We ran transition-state theory on r2SCAN+rVV10 on the reaction O-[C3H9Si]* + MoOCl4 → O-MoOCl3* + [C3H9Si]Cl at a full inhibitor layer of (dimethylamino)trimethylsilane (bound by SiMe3(NMe2) + H* → SiC3H9* + C2H7N; 2.7 per nm²), less one molecule per cell, on amorphous Al₂O₃ with 7.2×10¹⁴ OH/cm² (10 Pa gas pressure, 1.11 nm² cell) (remark: not checked against measurements; one patch of a glass that a learned potential made; the slab has a lower form; with estimated vibrations) and found that its log10 of the first-order pre-exponential factor for reaction of the adsorbed species in s⁻¹ at 400 °C is 12.2 and its log10 of the first-order rate constant for reaction of the adsorbed species, in s⁻¹, at 400 °C is 4.8.

We ran transition-state theory on r2SCAN+rVV10 on the reaction Si-H* + Si2Cl6 → Si-Si(SiCl3)Cl2* + HCl on Si(100)-(2×1), with one H on each dimer atom (1.18 nm² cell, gas at 10 Pa) (remark: this method missed its lab check on sticking probabilities; with estimated vibrations) and found that its log10 of the first-order pre-exponential factor for reaction of the adsorbed species in s⁻¹ at 250 °C is 12.7 and its log10 of the first-order rate constant for reaction of the adsorbed species, in s⁻¹, at 250 °C is -4.9.

We ran transition-state theory on r2SCAN+rVV10 on the reaction Hf(NMe2)4 → Hf(NMe2)3* + NMe2* (Hf(NMe2)4 = tetrakis(dimethylamido)hafnium) at a full inhibitor layer of butanethiol (bound by BuSH → C4H9S* + ½ H2; 5.7 per nm²) on bare ruthenium(0001) (10 Pa gas pressure, 1.57 nm² cell) (remark: not checked against measurements; a surface atom is drawn up, over an unknown barrier; from a constrained structure, not a true saddle; with estimated vibrations) and found that its log10 of the first-order pre-exponential factor for reaction of the adsorbed species in s⁻¹ at 250 °C is 8.6 and its log10 of the first-order rate constant for reaction of the adsorbed species, in s⁻¹, at 250 °C is -57.7.

We ran transition-state theory on r2SCAN+rVV10 on the reaction [Cl]* + Ru(EtCp)2 → EtCp* + [Cl]Ru(EtCp) (Ru(EtCp)2 = bis(ethylcyclopentadienyl)ruthenium) at a full inhibitor layer of dichlorodimethylsilane (bound by SiMe2Cl2 → SiC2H6Cl* + Cl*; 1.7 per nm²), less one molecule per cell, on clean TiN(100) (10 Pa gas pressure, 1.78 nm² cell) (remark: not checked against measurements; with estimated vibrations) and found that its log10 of the first-order pre-exponential factor for reaction of the adsorbed species in s⁻¹ at 250 °C is 13.5 and its log10 of the first-order rate constant for reaction of the adsorbed species, in s⁻¹, at 250 °C is -7.4.

When the reaction [C7H17NO2Si]H* + MoCl5 → [C7H17NO2Si]MoCl4* + HCl at a full inhibitor layer of (3-aminopropyl)triethoxysilane (bound by APTES + H* → SiC7H18NO2* + C2H6O; 1.4 per nm²), less one molecule per cell, on amorphous SiO₂ with 4.1×10¹⁴ OH/cm² (10 Pa gas pressure, 1.45 nm² cell) is calculated with transition-state theory on r2SCAN+rVV10 (remark: not checked against measurements; an unconfirmed saddle; one patch of a glass that a learned potential made; the slab has a lower form; with estimated vibrations), the log10 of the first-order pre-exponential factor for reaction of the adsorbed species in s⁻¹ at 400 °C is 13.2 and the log10 of the first-order rate constant for reaction of the adsorbed species, in s⁻¹, at 400 °C is 1.9.

When the reaction O-H* + HfCp2Me2 → O-Hf(C5H5)Me2* + CpH (HfCp2Me2 = bis(cyclopentadienyl)dimethylhafnium) at a full inhibitor layer of butanethiol (bound by BuSH + OH* → C4H9S* + H2O; 3.3 per nm²), less one molecule per cell, on amorphous HfO₂ with 6.7×10¹⁴ OH/cm² (10 Pa gas pressure, 1.19 nm² cell) is calculated with transition-state theory on r2SCAN+rVV10 (remark: not checked against measurements; one patch of a glass that a learned potential made; with estimated vibrations), the log10 of the first-order pre-exponential factor for reaction of the adsorbed species in s⁻¹ at 250 °C is 11.3 and the log10 of the first-order rate constant for reaction of the adsorbed species, in s⁻¹, at 250 °C is 0.2.

We ran transition-state theory on r2SCAN+rVV10 on the reaction O-H* + Ru(tmm)(CO)3 → O-Ru(CO)3(tmm·H)* (Ru(tmm)(CO)3 = tricarbonyl(trimethylenemethane)ruthenium) at a full inhibitor layer of acetic acid (bound by AcOH + OH* → C2H3O2* + H2O; 3.8 per nm²), less one molecule per cell, on model Ru native oxide: disordered RuO₂ overlayer on Ru(0001), 3.8 OH per nm² (10 Pa gas pressure, 1.57 nm² cell) (remark: not checked against measurements; one patch of a glass that a learned potential made; other bonds change too; the reference layer relaxed to a lower form; with estimated vibrations) and found that its log10 of the first-order pre-exponential factor for reaction of the adsorbed species in s⁻¹ at 250 °C is 12.4 and its log10 of the first-order rate constant for reaction of the adsorbed species, in s⁻¹, at 250 °C is 0.3.

When the reaction [CH2S]H* + RuO4 → [CH2S]ORuO2(OH)* at a full inhibitor layer of methanethiol (bound by MeSH → CH3S* + ½ H2; 6.1 per nm²) on bare copper(111) (10 Pa gas pressure, 1.48 nm² cell) is calculated with transition-state theory on r2SCAN+rVV10 (remark: not checked against measurements; the adsorbed precursor is ionized, so this holds only at about one per cell; with estimated vibrations), the log10 of the first-order pre-exponential factor for reaction of the adsorbed species in s⁻¹ at 250 °C is 11.6 and the log10 of the first-order rate constant for reaction of the adsorbed species, in s⁻¹, at 250 °C is 2.6.

When the reaction Mo(MeCp)(CO)2(NO) → Mo(MeCp)(CO)(NO)* + CO* (Mo(MeCp)(CO)2(NO) = dicarbonyl(methylcyclopentadienyl)(nitrosyl)molybdenum) at a full inhibitor layer of acetic acid (bound by AcOH → C2H3O2* + ½ H2; 7.4 per nm²) on bare W(110) (1.48 nm² cell, gas at 10 Pa) is calculated with transition-state theory on r2SCAN+rVV10 (remark: not checked against measurements; the inhibitors move aside, over an unknown barrier; with estimated vibrations), the log10 of the first-order pre-exponential factor for reaction of the adsorbed species in s⁻¹ at 250 °C is 8.9 and the log10 of the first-order rate constant for reaction of the adsorbed species, in s⁻¹, at 250 °C is -11.0.

When the reaction Hf(OiPr)4 → Hf(OiPr)3* + OiPr* (with further changes of bonds; Hf(OiPr)4 = tetraisopropoxohafnium) on bare C54-TiSi2(001) (1.57 nm² cell, gas at 10 Pa) is calculated with transition-state theory on r2SCAN+rVV10 (remark: this method missed its lab check on sticking probabilities; a higher saddle may lie on the way; a lower path may exist; includes a rearrangement of the surface; other bonds change too; the slab has a lower form), the log10 of the first-order pre-exponential factor for reaction of the adsorbed species in s⁻¹ at 250 °C is 12.6 and the log10 of the first-order rate constant for reaction of the adsorbed species, in s⁻¹, at 250 °C is 4.6.

We ran transition-state theory on r2SCAN+rVV10 on the reaction RuO4 → RuO4* (in which the surface's Si-N bond parts) at a full inhibitor layer of pivalic acid (bound by tBuCOOH + NH2* → C5H9O2* + NH3; 3.4 per nm²), less one molecule per cell, on a-Si₃N₄ with 4.3 NH₂/nm² and 4.3 NH/nm² (10 Pa gas pressure, 1.16 nm² cell) (remark: not checked against measurements; from a constrained structure, not a true saddle; its edge-sharing tetrahedra may be unusually reactive; one patch of a glass that a learned potential made; the slab has a lower form; with estimated vibrations) and found that its log10 of the first-order pre-exponential factor for reaction of the adsorbed species in s⁻¹ at 250 °C is 12.3 and its log10 of the first-order rate constant for reaction of the adsorbed species, in s⁻¹, at 250 °C is -51.1.

We ran transition-state theory on r2SCAN+rVV10 on the reaction O-H* + Ru(EtCp)2 → O-Ru(EtCp)* + EtCpH (Ru(EtCp)2 = bis(ethylcyclopentadienyl)ruthenium) at a full inhibitor layer of bis(dimethylamino)dimethylsilane (bound by SiMe2(NMe2)2 + H* → SiC4H12N* + C2H7N; 3.1 per nm²) on amorphous Ta₂O₅ with 4.7×10¹⁴ OH/cm² (10 Pa gas pressure, 1.27 nm² cell) (remark: not checked against measurements; from a constrained structure, not a true saddle; one patch of a glass that a learned potential made; the slab has a lower form; with estimated vibrations) and found that its log10 of the first-order pre-exponential factor for reaction of the adsorbed species in s⁻¹ at 250 °C is 12.0 and its log10 of the first-order rate constant for reaction of the adsorbed species, in s⁻¹, at 250 °C is -48.5.

We ran transition-state theory on r2SCAN+rVV10 on the reaction N-H* + Mo(cht)(CO)3 → N-Mo(CO)3(cht·H)* (Mo(cht)(CO)3 = tricarbonyl(cycloheptatriene)molybdenum) on AlN(0001) fully covered by NH₂ and NH₃ in a 3:1 ratio, one per top Al site (10 Pa gas pressure, 1.00 nm² cell) (remark: this method missed its lab check on sticking probabilities; the polar slab has an unscreened field; with estimated vibrations) and found that its log10 of the first-order pre-exponential factor for reaction of the adsorbed species in s⁻¹ at 250 °C is 12.8 and its log10 of the first-order rate constant for reaction of the adsorbed species, in s⁻¹, at 250 °C is -12.5.

We ran transition-state theory on r2SCAN+rVV10 on the reaction [C5H4N]* + Mo(PhEt)2 → [C5H4N]Mo(PhEt)* + PhEt (Mo(PhEt)2 = bis(ethylbenzene)molybdenum) at a full inhibitor layer of pyridine (bound by pyridine → C5H4N* + ½ H2; 4.6 per nm²) on bare molybdenum(110) (10 Pa gas pressure, 1.54 nm² cell) (remark: not checked against measurements; a structure isn't fully relaxed; from a constrained structure, not a true saddle; with estimated vibrations) and found that its log10 of the first-order pre-exponential factor for reaction of the adsorbed species in s⁻¹ at 250 °C is 12.5 and its log10 of the first-order rate constant for reaction of the adsorbed species, in s⁻¹, at 250 °C is -14.4.

We ran transition-state theory on r2SCAN+rVV10 on the reaction MoF6 → MoF5* + F* on Cu₂O(100) slab with 5.6 bridge-bonded OH per nm² (native Cu oxide model) (10 Pa gas pressure, 1.43 nm² cell) (remark: this method missed its lab check on sticking probabilities; a spin crossing wasn't calculated; a structure isn't fully relaxed; an electron probably moves on adsorption; the adsorbed molecule is an ion; with estimated vibrations) and found that its log10 of the first-order pre-exponential factor for reaction of the adsorbed species in s⁻¹ at 250 °C is 11.5 and its log10 of the first-order rate constant for reaction of the adsorbed species, in s⁻¹, at 250 °C is 2.2.